DFT results

Crystal; Symmetry; System; Method; Remark; Result
C40 TaSi2; P6422; +1.5% uniaxial strain along [1-100]; DFT-PBE; -; electronic DOS in a window of about ±0.2 eV centered on the Fermi energy 0.344 states/eV per atom
TaW2; Fmmm; under uniaxial strain of -0.75% in the [010] direction; PET-OMAD-S (machine-learned potential); -; "energy relative to the unstrained structure 0.750 meV/atom; axial stress under uniaxial loading (tensile positive) -1.890 GPa"
Co3Ni4Cu3; P3m1; biaxially strained by -1% in the (0001) plane; MACE-MPA-0 (machine-learned potential); -; cell volume per atom 11 Å³/atom
VNbN2; P-6m2; -; DFT-PBE; -; "N(EF) 0.304 states/eV per atom; average band velocity magnitude at EF 3.167 10⁵ m/s"
Cu3Te2; P4mm; biaxially strained by +3% in the (001) plane; DFT-PBEsol; -; lattice strain perpendicular to the (001) planes -2.788 %
ScInGaN3; P3m1; -1.6% biaxial strain in the (10-10) plane; SCAN; doubtful; orientationally averaged effective hole mass (harmonic average) 0.661 m₀
LiS; P-62m; -; PET-OMat-S (machine-learned potential); -; cell volume per atom 17 Å³/atom
InAl5P6; Pmm2; at the lattice parameters of InAl5As6; DFT-PBEsol; -; incompressibility 51 GPa
Ag3In2Sn; P4/mmm; under uniaxial strain of +1.5% in the [100] direction; DFT-PBEsol; -; cell volume per atom 20 Å³/atom
ZrVS4; P-6m2; at the lattice parameters of ZrMoS4; HSE03; -; maximum atom-resolved spin moment 1.112 μ_B
hcp Re; P63/mmc; at 10 GPa; optB88-vdW; -; "electronic DOS in a window of about ±0.2 eV centered on the Fermi energy 0.854 states/eV per atom; average band velocity magnitude at EF 5.704 10⁵ m/s"
WReSe4; P-6m2; -; DFT (LDA); -; "electronic DOS in a window of about ±0.2 eV centered on the Fermi energy 0.589 states/eV per atom; maximum atom-resolved spin moment 0.000 μ_B"
W2NbCN2; Pm; -; DFT-PBE; -; electronic DOS in a window of about ±0.4 eV centered on the Fermi energy 0.382 states/eV per atom
V2WMoS8; Pmm2; +1.6% biaxial strain in the (010) plane; PBE+D3(BJ); -; "a 3.195 Å; cell parameter along the b axis 11.70 Å; cell length c 5.545 Å; crystallographic density Dx 5.112 g cm⁻³; mean nearest-neighbour distance 2.365 Å; minimum distance from V to its nearest neighbors 2.350 Å"
TiTaRe2; Pmmm; -; DFT-PBE; -; "electronic DOS in a window of about ±0.2 eV centered on the Fermi energy 0.491 states/eV per atom; average band velocity magnitude at EF 6.127 10⁵ m/s"
Sr3CuFe2O6; P4/mmm; under uniaxial strain of +1.5% in the [100] direction; DFT-PBE; -; magnetic moment per atom 0.6 μB/atom